DFT results

Task: estimate the MS2 result for F6 Li1 Ru1 (space group P312, #149) (remark: doubtful).
Answer: average electron effective mass 6.01 m_e

Task: estimate the r²SCAN-L result for Bi1 Cl2 La1 O2 (space group P4mm, #99).
Answer: average electron effective mass 0.34 m_e

Task: estimate the GGA-PBEsol result for As2 O2 S3 Sr2 (space group C2/m, #12) (remark: doubtful).
Answer: average electron effective mass 0.38 m_e

Q: What does vdW-DF3-opt2 give for Cl6 Cs1 In1 Sr1 (space group P312, #149)?
A: The average electron effective mass is 0.72 m_e.

Q: What does optB88-vdW give for Cl6 Cs1 In1 K1 Y1 (space group R3, #146)?
A: The average electron effective mass is 1.08 m_e.

Task: estimate the r²SCAN+D3(BJ)-ATM result for K3AgC4N4 (space group R3c).
Answer: average electron effective mass 3.31 m_e

Task: estimate the GGA-PBEsol result for CsLiTa2O6 (space group Pmm2).
Answer: average electron effective mass 0.46 m_e

Q: What does optB88-vdW give for I1 O4 Sb3 (space group P4/mmm, #123)?
A: The average electron effective mass is 0.20 m_e.